monoclinic (P21/c) Hf0.5Zr0.5O2 with Sr on 3.12% of the cation sites and compensating vacancies on 1.56% of the O sites, clamped to the polar phase's (001) plane at +1% biaxial strain, in its own lowest orientation, one quasi-random Zr16Hf15SrO63 cell by r2SCAN+rVV10 → calculated density 7.747 g/cm3, effective polar phonon frequency ω_eff 332 cm⁻¹
alpha-aluminum oxide in R-3c, No. 167, interstitial Zn, charge state +2, free-carrier scattering neglected, directionally averaged by HSE06 (partly with r2SCAN force constants) + T-matrix and Boltzmann transport (remark: the same calculation in r2SCAN missed its lab check on dopants that give free carriers; the defect's scattering is probably a little low) → defect concentration for a 10% reduction in lattice thermal conductivity at room temperature 2.7e+19 per cm³, defect concentration for a 50% reduction in lattice thermal conductivity at room temperature 4.4e+20 per cm³
the aqueous cleavage of the Si-O bond of Si(OH)F2-OSiH3 (a cluster model of SiO2) by H3PO4 with H3O⁺, 3 further explicit waters, etchant at 1 mol/L, its parts already together, associative path by ωB97M-V/SMD//B3LYP-D4 (remark: this method missed its lab check) → electronic energy of the exit-channel complex relative to the separated-reactant asymptote -22.5 kJ mol⁻¹
SiH₂OCH(CH₂N(CH₃)₂)(CH₃) fragment on the NiSi₂(111) surface terminated by Si by r2SCAN+rVV10//rev-vdW-DF2 (remark: the same calculation in rev-vdW-DF2 missed its lab check) → ΔE_form against gas-phase CH₄, NH₃, H₂O, SiH₄ and H₂ 2.68 eV
amorphous InGaZnO_x (In/Ga/Zn molar ratio 2/3/1), Ga atom (bonded to 4 O at 1.82 to 1.88 Å), quenched structure 2, no defects by LAK on r2SCAN geometries (remark: such values missed their lab check; a learned potential made the glass) → C_Q(⁷¹Ga) 15.5 MHz
gaseous BCl2(PH3), name: dichloro(phosphine)boron by binary-encounter-Bethe (BEB) theory on Hartree-Fock orbitals with an ωB97M-V threshold (remark: not checked against measurements) → 50 eV total electron ionisation (EI) cross-section 12.7 Å², 70 eV total electron ionisation (EI) cross-section 13.0 Å², 100 eV total electron ionisation (EI) cross-section 12.3 Å², 200 eV total electron ionisation (EI) cross-section 9.35 Å², 500 eV total electron ionisation (EI) cross-section 5.29 Å², 1000 eV total electron ionisation (EI) cross-section 3.16 Å²
amorphous HfO₂ (6.7 OH nm⁻²) with co-adsorbed MoOCl₃ and Cl from MoOCl₄ dissociation, reaction MoOCl3* + H2 → MoHOCl2* + HCl, A = 1.19 nm², P = 10 Pa by transition-state theory on optB88-vdW//r2SCAN+rVV10 (remark: not checked against measurements; a lower path may exist; one patch of a glass that a learned potential made; other bonds change too; the precursor's own reaction is doubtful; the reference surface relaxed to a lower form) → log10(k_rev/s⁻¹) at 250 °C 7.5
CF₃CH₂OH/α-cristobalite SiO₂(101), single-silanol density 4.9 nm⁻², non-dissociative adsorption, θ = 0.61 nm⁻² by r2SCAN+rVV10 (remark: this method missed its lab check) → electronic adsorption energy ΔE_ads, exothermic negative -0.75 eV
O-deficient, Ga-doped monoclinic Hf₀.₅Zr₀.₅O₂ (P21/c), 12.5% of cation sites holding Ga and 3.12% of O sites empty for charge neutrality, fully relaxed Hf₁₄Zr₁₄Ga₄O₆₂ supercell, one special quasi-random structure by HSE06 (remark: not checked against measurements) → ε∞ (mean) 4.28
gas-phase reaction HfCp(OiPr)3 → HfCp(OH)(OiPr)2 + propene by transition-state theory on r2SCAN-D4//PBE0-D3(BJ) (remark: not checked against measurements) → log10 of the first-order rate coefficient at the high-pressure limit, in s⁻¹, at 200 °C -13.2, log10 of the first-order rate coefficient at the high-pressure limit, in s⁻¹, at 300 °C -8.4, log10 of the first-order rate coefficient at the high-pressure limit, in s⁻¹, at 400 °C -5.1
gaseous LaCl⁻, doublet, anion of: lanthanum monochloride by ωB97X-D3(BJ) → zero-point energy EZP 0.018 eV, harmonic frequency ωe 289 cm⁻¹
(N_O + F) near the a-SiO₂/a-InGaZnO₄ interface (model 2), 3.5 Å deep in a-InGaZnO₄, measured from interface 1 by HISS (remark: one site in one model; a metastable level in HSE06; includes a wider rearrangement of the stack; an unsure charge correction; the same calculation in HSE06 missed its lab check) → +2/+1 CTL referenced to the VBM of amorphous InGaZnO₄ 2.31 eV
HF-induced Y–O bond scission in Y(OH)₂(H₂O)-OSi(OH)₃ (a cluster representing yttrium silicate) in water, 3 extra explicit H2O, [etchant] = 1 M, incoming ligand coordinates to the metal first by r2SCAN-D4/SMD//B3LYP-D4 (remark: this method missed its lab check; includes the metal's uptake of water; the metal may hold too few waters; forms with a further bridge, which can be much lower, were left out) → reactant-complex free energy at 25 °C, referenced to the free reactants -75.1 kJ mol⁻¹, ΔG‡(TS1) vs. separated reactants (Y–F formation, 25 °C) -54.5 kJ mol⁻¹, free energy of intermediate 1 (bond not yet cleaved, new ligand other than water bound to the metal) at 25 °C with respect to the separated reactants -96.0 kJ mol⁻¹, Gibbs free energy of TS2 (2 H transfers) relative to the separated reactants at 25 °C -76.6 kJ mol⁻¹, G(INT2) − G(separated reactants) at 25 °C (bond intact, new non-aqua ligand on the metal) -71.6 kJ mol⁻¹, ΔG‡ for Y-O bond cleavage via TS3 measured from the separated reactants at 25 °C -57.9 kJ mol⁻¹
GaN(0001):H, neutral Zn atom on Ga's site, 0.75 ML H coverage, 1.05 nm² surface cell by HSE06-D3(BJ)//r2SCAN+rVV10 (remark: r2SCAN+rVV10 missed its lab check; its electronic state is in doubt; the polar slab has an unscreened field) → segregation energy, E(atomic layer 3) − E(atomic layer 5) 0.01 eV
pristine CoSi₂(111) terminated by a complete Si–Co–Si triple layer, C atom (in C4F5; bonded to F and 2 C) of reacted hexafluorobutadiene (split into C4F5 (on Co and Si) and F (on Si)), surface concentration Γ = 0.91 nm⁻² by PBEsol ΔSCF on r2SCAN+rVV10 geometries (remark: its lab check passed, but had no case like this; other products may be lower) → C 1s binding energy (referenced to the Fermi level, calibrated to one measured line) 285.26 eV
amorphous InGaZnO_x (In/Ga/Zn molar ratio 1/3/2), Zn atom (bonded to 4 O at 1.88 to 2.27 Å), quenched structure 2, no defects by HSE06 on r2SCAN geometries (remark: such values missed their lab check; a learned potential made the glass) → C_Q (e²qQ/h) of ⁶⁷Zn 49.8 MHz
free-standing 2H-WS₂ monolayer with Os at the W site by dielectric-dependent range-separated hybrid r2SCAN → most stable charge state for EF at midgap 0.00 e, q_max (stable charge states) 2 e, lowest stable charge state -1 e
a-Si₃N₄ surface bearing 4.3 NH₂ groups and 4.3 NH groups per nm², reaction [C5H7O2]* + Ru(tmm)(CO)3 → [C5H7O2]Ru(tmm)(CO)2* + CO (Ru(tmm)(CO)3 = tricarbonyl(trimethylenemethane)ruthenium) at a full inhibitor layer of acetylacetone (enol) (bound by Hacac + NH2* → C5H7O2* + NH3; 3.4 per nm²), A = 1.16 nm², P = 10 Pa by transition-state theory on rev-vdW-DF2//r2SCAN+rVV10 (remark: not checked against measurements; from a constrained structure, not a true saddle; its edge-sharing tetrahedra may be unusually reactive; one patch of a glass that a learned potential made; the slab has a lower form; with estimated vibrations) → Arrhenius activation energy at 250 °C, relative to the adsorbed state 1.82 eV, log10 of the rate constant from the adsorbed state in s⁻¹ at 250 °C -4.1, log10(k_rev/s⁻¹) at 250 °C 5.5, log10 of the reactive sticking coefficient at 250 °C -18.7
product complex of the gas-phase protolysis CoCp2 + N2H4 → Co(NH2NH)Cp + CpH, doublet spin state by r2SCAN-D4//ωB97X-D3(BJ) (remark: not checked against measurements) → ΔH_298 with respect to the isolated reactants 73.6 kJ mol⁻¹
a-In₂O₃, O atom (bonded to 3 In; 2.49 Å from the defect) at interstitial H (charge -1; as a hydroxyl; nearest metals In at 2.5 Å, In at 2.5 Å, In at 2.6 Å, In at 2.8 Å and In at 2.8 Å) by HSE06 on r2SCAN geometries (remark: such values missed their lab check; a learned potential made the glass; it may ionize in a larger cell; metals trap two of the electrons, and in HSE06 such forms are almost never as stable as charge +1; includes a lasting rearrangement of the glass) → C_Q (e²qQ/h) of ¹⁷O 3.86 MHz
gaseous [InCl3]2, name: indium trichloride dimer by PBE0-D3(BJ)//ωB97X-D3(BJ) (remark: not checked against measurements) → IP_vert 11.03 eV, adiabatic ionization energy (AIE) 10.09 eV, vertical electron affinity (VEA) 1.55 eV, adiabatic EA 2.80 eV, vertical electron detachment energy of the anion 4.41 eV
a-InGaZnO₄ obtained at a quenching rate of 270 K ps⁻¹, O atom (bonded to 1 In, 2 Ga and 1 Zn; 2.67 Å from the defect) at an O vacancy (charge +2; the missing O was bonded to 2 In, 1 Ga and 1 Zn; nearest metals In at 2.3 Å, Zn at 2.5 Å, In at 3.0 Å, Ga at 3.3 Å and Ga at 3.4 Å) by HSE06 on r2SCAN geometries (remark: such values missed their lab check; a learned potential made the glass; includes a lasting rearrangement of the glass) → C_Q (e²qQ/h) of ¹⁷O 1.53 MHz
cubic zirconium monophosphide (ZrP) in Fm-3m, No. 225, r²SCAN geometry by LAK → ballistic conductance per unit area across the (001) plane 0.698 ×10¹⁵ S/m², ballistic conductance per unit area across the (110) plane 0.795 ×10¹⁵ S/m², ballistic conductance per unit area across the (111) plane 0.839 ×10¹⁵ S/m²
zinc blende GaN with Sc on 12.5% of the cation sites, stress-free, one quasi-random Ga42Sc6N48 cell by LDA (remark: not checked against measurements) → total energy difference with respect to the wurtzite phase 25.3 meV per formula unit